First-principles data

At the r2SCAN+rVV10 shifted to the HSE06 gap level, C13H12Cl2O6Zn (P-1) shows a direct absorption edge (α = 1 μm⁻¹) of 3.45 eV, a calculated E_onset − Eg of 0.06 eV, a direct absorption edge (α = 10 μm⁻¹) of 3.74 eV, an absorption coefficient at 589 nm from direct transitions of 0.00 per μm and a theoretical maximum power conversion efficiency of a 0.5 μm thick solar cell from direct absorption of 1.4 %. At the r2SCAN level, Ba3AuIn3Ge2 (P-62m) shows a mean Ba Bader volume of 27.5 Å^3, a mean Au Bader volume of 30.7 Å^3, a mean In Bader volume of 28.1 Å^3 and a mean Ge Bader volume of 33.0 Å^3. At the r2SCAN level, YRhCu4 (Cmmm, orthorhombic) shows a V/N of 14.8 Å³/atom. At the r2SCAN level, BaAlIO6 (P312) shows a conduction-band effective mass of 0.68 m_0.